Computed values

Cr2HfCN2 [P3m1] was studied in MACE-MPA-0 (machine-learned potential), where its E_form equals -0.66 eV atom⁻¹. Within PBEsol, W2TeO9 [Imma] (Imma order with 44% unlike pairs) (remark: doubtful: it includes the strain energy of another functional's geometry) is found to have an E_form of -1.76 eV atom⁻¹. Within PET-OMat-S (machine-learned potential), In₂MgSi₂ [P4mm, #99] is found to have an E_form of 0.36 eV atom⁻¹. Mo₃W [P2/m, #10] was studied in SevenNet-l3i5 (machine-learned potential), where its E_form equals -0.03 eV atom⁻¹. Li₂Na₂OTe [R-3m, #166] was studied in PBEsol, where its E_form equals -0.91 eV atom⁻¹. Within PBEsol, As₂In₃Sb [P3m1, #156] is found to have an E_form of -0.14 eV atom⁻¹. Hf₃Si₅Ti₂Zr₂ [C2, #5] was studied in SCAN (remark: doubtful: it includes the strain energy of another functional's geometry), where its E_form equals -0.40 eV atom⁻¹. Experimentally, PdSi (Pnma) has a formation enthalpy of -57.7 kJ/mol (298 K). MnP-type PdSi [Pnma] was studied in r²SCAN (remark: doubtful: it includes the strain energy of another functional's geometry), where its E_form equals -0.50 eV atom⁻¹. Te₂TiZr₆ [P-62m, #189] was studied in rSCAN (remark: doubtful: it includes the strain energy of another functional's geometry), where its E_form equals -0.49 eV atom⁻¹. BiGaINa [P6₃mc, #186] was studied in PBE, where its E_form equals -0.02 eV atom⁻¹. Cu₂NiPt [Cm, #8] was studied in PBEsol, where its E_form equals -0.05 eV atom⁻¹. Within optB88-vdW, Hg₅SSe₂Te₂ [R3m, #160] is found to have an E_form of -0.25 eV atom⁻¹.